Calculations on a Ga atom (bonded to 4 O; 3.41 Å from the defect) at an O vacancy (charge 0; the missing O was bonded to 1 In, 1 Ga and 2 Zn; nearest metals Ga at 1.7 Å, In at 1.8 Å, Zn at 2.5 Å, Zn at 2.6 Å and Ga at 3.4 Å) in amorphous InGaZnO4 cooled from the melt at 270 K/ps with LAK on r2SCAN geometries (remark: such values missed their lab check; a learned potential made the glass) yield a nuclear quadrupole coupling constant C_Q of ⁷¹Ga of -9.7 MHz.

Calculations on a Ga atom (bonded to 4 O; 3.42 Å from the defect) at an O vacancy (charge +2; the missing O was bonded to 3 Ga; nearest metals Ga at 1.7 Å, Ga at 1.9 Å, Zn at 3.1 Å, Zn at 3.3 Å and Ga at 3.4 Å) in amorphous In-Ga-Zn oxide (In:Ga:Zn = 1:3:2) with LAK on r2SCAN geometries (remark: such values missed their lab check; a learned potential made the glass; includes a lasting rearrangement of the glass) yield a nuclear quadrupole coupling constant C_Q of ⁷¹Ga of -10.6 MHz.

Calculations on a Ga atom (bonded to 5 O at 1.85 to 2.09 Å) in non-crystalline Ga2O3 (defect-free, quenched sample 4) with r2SCAN with semicore states (remark: such values missed their lab check; a learned potential made the glass; the sign means little, as η is near 1) yield a nuclear quadrupole coupling constant C_Q of ⁷¹Ga of -9.7 MHz.